{"formula": "TiAlB₄", "sg": "Immm, #71", "xc": "DFT (r2SCAN)", "electrons per atom (filled shells, Ti 3d)": 2.9, "band centre from the Fermi level (filled shells, Ti 3d) [eV]": -2.98, "electrons per atom (filled shells, Al 3p)": 1.4, "band centre from the Fermi level (filled shells, Al 3p) [eV]": -8.06, "electrons per atom (filled shells, B 2p)": 2.7, "band centre from the Fermi level (filled shells, B 2p) [eV]": -5.42}
{"formula": "VWRuPt", "sg": "Pmmm, #47", "xc": "DFT (r2SCAN)", "electrons per atom (filled shells, Pt 5d)": 8.7, "band centre from the Fermi level (filled shells, Pt 5d) [eV]": -4.45}
{"formula": "Pd₅Au₅In₂", "sg": "C2/m, #12", "xc": "DFT (r2SCAN)", "electrons per atom (filled shells, In 5p)": 2.1, "band centre from the Fermi level (filled shells, In 5p) [eV]": -4.14}
{"formula": "Y₂SbS", "sg": "R3̄m, #166", "xc": "r2SCAN+rVV10", "electrons per atom (filled shells, Y 4d)": 2.1, "electrons per atom (filled shells, Sb 5s)": 1.5, "band centre from the Fermi level (filled shells, Sb 5s) [eV]": -9.77, "electrons per atom (filled shells, Sb 5p)": 3.9, "band centre from the Fermi level (filled shells, Sb 5p) [eV]": -2.82, "electrons per atom (filled shells, S 3p)": 4.7}
{"formula": "C5H12MnN2O9", "sg": "P-1", "xc": "r2SCAN+U+rVV10", "electrons per atom (filled shells, N 2p)": 3.2, "band centre from the valence band top (filled shells, N 2p) [eV]": -5.90, "electrons per atom (filled shells, H 1s)": 0.4, "band centre from the valence band top (filled shells, H 1s) [eV]": -7.92, "electrons per atom (filled shells, Mn 3d)": 5.2, "band centre from the valence band top (filled shells, Mn 3d) [eV]": -1.96}
{"formula": "K3PuSb2Se6", "sg": "C2/m", "xc": "r2SCAN+rVV10", "electrons per atom (filled shells, K 3p)": 6.0, "band centre from the valence band top (filled shells, K 3p) [eV]": -14.10, "electrons per atom (filled shells, Pu 6d)": 2.0, "electrons per atom (filled shells, Pu 5f)": 5.3, "band centre from the valence band top (filled shells, Pu 5f) [eV]": -0.55, "electrons per atom (filled shells, Sb 5s)": 2.0}
{"formula": "Sc₂ZnAl₃", "sg": "Fmmm, #69", "xc": "DFT (r2SCAN)", "electrons per atom (filled shells, Sc 3d)": 2.0, "band centre from the Fermi level (filled shells, Sc 3d) [eV]": -1.64, "electrons per atom (filled shells, Zn 3d)": 9.9, "band centre from the Fermi level (filled shells, Zn 3d) [eV]": -7.57, "electrons per atom (filled shells, Al 3p)": 2.6, "band centre from the Fermi level (filled shells, Al 3p) [eV]": -2.94}
{"formula": "La₃MgZn", "sg": "Cmcm, #63", "xc": "DFT (r2SCAN)", "electrons per atom (filled shells, La 5d)": 2.6, "band centre from the Fermi level (filled shells, La 5d) [eV]": -1.13, "electrons per atom (filled shells, La 4f)": 0.1, "band centre from the Fermi level (filled shells, La 4f) [eV]": -0.69, "electrons per atom (filled shells, Zn 3d)": 10, "band centre from the Fermi level (filled shells, Zn 3d) [eV]": -6.97}
{"formula": "Hf₄AlC₂N", "sg": "P6₃/mmc, #194", "xc": "DFT (r2SCAN)", "electrons per atom (filled shells, N 2p)": 4.2, "band centre from the Fermi level (filled shells, N 2p) [eV]": -4.90}
{"formula": "IrAu₄Zn₅", "sg": "P4/mmm, #123", "xc": "DFT (r2SCAN)", "electrons per atom (filled shells, Ir 5d)": 8.5, "band centre from the Fermi level (filled shells, Ir 5d) [eV]": -2.52, "electrons per atom (filled shells, Au 5d)": 9.8, "band centre from the Fermi level (filled shells, Au 5d) [eV]": -5.14, "electrons per atom (filled shells, Zn 3d)": 10, "band centre from the Fermi level (filled shells, Zn 3d) [eV]": -7.72}
{"formula": "Rb₂PaF₇", "sg": "C2/c, #15", "xc": "DFT (r2SCAN)", "electrons per atom (filled shells, Rb 4p)": 6.0, "band centre from the valence band top (filled shells, Rb 4p) [eV]": -6.52, "electrons per atom (filled shells, Pa 6d)": 1.3, "band centre from the valence band top (filled shells, Pa 6d) [eV]": -2.64, "electrons per atom (filled shells, Pa 5f)": 1.3, "band centre from the valence band top (filled shells, Pa 5f) [eV]": -1.57}
{"formula": "YbMg₂RuH₈", "sg": "P3̄m1, #164", "xc": "DFT (r2SCAN)", "electrons per atom (filled shells, H 1s)": 1.3, "band centre from the valence band top (filled shells, H 1s) [eV]": -5.96}
{"formula": "MgNiCuZn", "sg": "F4̄3m, #216", "xc": "DFT (r2SCAN)", "electrons per atom (filled shells, Ni 3d)": 9.1, "band centre from the Fermi level (filled shells, Ni 3d) [eV]": -1.58, "electrons per atom (filled shells, Cu 3d)": 9.8, "band centre from the Fermi level (filled shells, Cu 3d) [eV]": -3.35, "electrons per atom (filled shells, Zn 3d)": 10, "band centre from the Fermi level (filled shells, Zn 3d) [eV]": -7.37}
{"formula": "Hf₄PdGa", "sg": "I422, #97", "xc": "DFT (r2SCAN)", "electrons per atom (filled shells, Ga 4p)": 2.6, "band centre from the Fermi level (filled shells, Ga 4p) [eV]": -2.75}
{"formula": "Y₃Pd₂AgIn₃", "sg": "P6̄2m, #189", "xc": "DFT (r2SCAN)", "electrons per atom (filled shells, Y 4d)": 2.0, "band centre from the Fermi level (filled shells, Y 4d) [eV]": -2.17, "electrons per atom (filled shells, Pd 4d)": 9.3, "band centre from the Fermi level (filled shells, Pd 4d) [eV]": -3.28, "electrons per atom (filled shells, Ag 4d)": 9.7, "band centre from the Fermi level (filled shells, Ag 4d) [eV]": -5.49}
{"formula": "Hf₄Pd₁₅In", "sg": "P4/mmm, #123", "xc": "DFT (r2SCAN)", "electrons per atom (filled shells, In 5p)": 1.9, "band centre from the Fermi level (filled shells, In 5p) [eV]": -3.80}
{"formula": "CoFeCrO₄", "sg": "P4₁, #76", "xc": "r2SCAN+U", "electrons per atom (filled shells, Co 3d)": 7.2, "band centre from the valence band top (filled shells, Co 3d) [eV]": -2.54, "electrons per atom (filled shells, Fe 3d)": 5.7, "band centre from the valence band top (filled shells, Fe 3d) [eV]": -5.75, "electrons per atom (filled shells, Cr 3d)": 4.1, "band centre from the valence band top (filled shells, Cr 3d) [eV]": -2.28}
{"formula": "MoIr₅Ga₄", "sg": "P4/mmm, #123", "xc": "DFT (r2SCAN)", "electrons per atom (filled shells, Ga 4p)": 2.2, "band centre from the Fermi level (filled shells, Ga 4p) [eV]": -5.37}
{"formula": "La₂CrN₃", "sg": "Immm, #71", "xc": "DFT (r2SCAN)", "electrons per atom (filled shells, N 2p)": 4.0, "band centre from the Fermi level (filled shells, N 2p) [eV]": -2.36}
{"formula": "Ba₃Cr(BO₃)₃", "sg": "R3̄, #148", "xc": "r2SCAN+U", "electrons per atom (filled shells, O 2p)": 5.1, "band centre from the valence band top (filled shells, O 2p) [eV]": -3.03}
{"formula": "CaLa₂Ir₂", "sg": "P4/mbm, #127", "xc": "DFT (r2SCAN)", "electrons per atom (filled shells, La 5d)": 2.3, "band centre from the Fermi level (filled shells, La 5d) [eV]": -2.36, "electrons per atom (filled shells, La 4f)": 0.2, "band centre from the Fermi level (filled shells, La 4f) [eV]": -1.67, "electrons per atom (filled shells, Ir 5d)": 8.2, "band centre from the Fermi level (filled shells, Ir 5d) [eV]": -2.01}
{"formula": "NbC₂H₆SeCl₅", "sg": "Cmc2₁, #36", "xc": "r2SCAN+rVV10", "electrons per atom (filled shells, Nb 4d)": 3.5, "electrons per atom (filled shells, C 2p)": 3.4, "band centre from the valence band top (filled shells, C 2p) [eV]": -4.22, "electrons per atom (filled shells, H 1s)": 0.7, "band centre from the valence band top (filled shells, H 1s) [eV]": -5.15, "electrons per atom (filled shells, Se 4p)": 3.9}
{"formula": "K₂ZrI₆", "sg": "R3̄, #148", "xc": "r2SCAN+rVV10", "electrons per atom (filled shells, K 3p)": 6.0, "band centre from the valence band top (filled shells, K 3p) [eV]": -13.09, "electrons per atom (filled shells, Zr 4d)": 2.6, "electrons per atom (filled shells, I 5p)": 5.4, "band centre from the valence band top (filled shells, I 5p) [eV]": -1.44}
{"formula": "C₂H₆KN₄O₄P", "sg": "Fdd2, #43", "xc": "r2SCAN+rVV10", "electrons per atom (filled shells, O 2p)": 4.9, "band centre from the valence band top (filled shells, O 2p) [eV]": -2.40, "electrons per atom (filled shells, N 2p)": 4.2, "band centre from the valence band top (filled shells, N 2p) [eV]": -4.77, "electrons per atom (filled shells, H 1s)": 0.5, "band centre from the valence band top (filled shells, H 1s) [eV]": -7.27}